## cleavage of the Ge–Si bond by aqueous F⁻ in the Ge(OH)F2-SiH3 cluster model of SiGe, 3 additional explicit H₂O, etchant at 1 mol L⁻¹, associative reaction path
ωB97M-V/SMD//B3LYP-D4 results
remark: this method missed its lab check; ωB97M-V's barriers for Ge and SiGe are far above those from measured etch rates
Gibbs energy barrier at 25 °C (largest rise from the reactants or any minimum reached first): 154.7 kJ/mol
log10 of the Eyring rate per bond in s⁻¹ (25 °C, 1 mol/L of etchant): -14.3
log10 of the second-order Eyring rate constant per bond in L mol⁻¹ s⁻¹ (25 °C, dilute limit): -13.6

## Si-N cleavage reaction in silicon nitride wet etching by aqueous OH⁻ (model cluster Si(OH)3-NHSiH3), 4 additional explicit H₂O, etchant at 1 mol L⁻¹, associative reaction path
r2SCAN-D4/SMD//B3LYP-D4 results
remark: this method missed its lab check; ωB97M-V's Si-N barriers are far below those from measured etch rates
Gibbs energy barrier at 25 °C (largest rise from the reactants or any minimum reached first): 59.4 kJ/mol
log10 of the Eyring rate per bond in s⁻¹ (25 °C, 1 mol/L of etchant): 2.4

## OH⁻-induced Si-Si cleavage in water of the SiH2-SiH2 linkage in the cyclic a-Si model cluster SiH2(SiH2)4, 3 additional explicit H₂O, etchant at 1 mol L⁻¹, associative reaction path
DLPNO-CCSD(T)/CBS//B3LYP-D4 plus ωB97M-V/SMD solvation results
remark: this method missed its lab check
Gibbs energy barrier at 25 °C (largest rise from the reactants or any minimum reached first): 57.8 kJ/mol
log10 of the Eyring rate per bond in s⁻¹ (25 °C, 1 mol/L of etchant): 2.7

## H3PO4-facilitated reaction of water with Si(SiH3)3-SiH3 (a silicon cluster model) that breaks the Si–Si bond in aqueous solution, explicit solvation by 3 further H2O, 1 mol dm⁻³ etchant, direct mechanism involving no adduct, as an alternative to the lowest route found
LC-ωPBE-D3(BJ)/SMD//B3LYP-D4 results
remark: this method missed its lab check
Gibbs energy barrier at 25 °C (largest rise from the reactants or any minimum reached first): 194.3 kJ/mol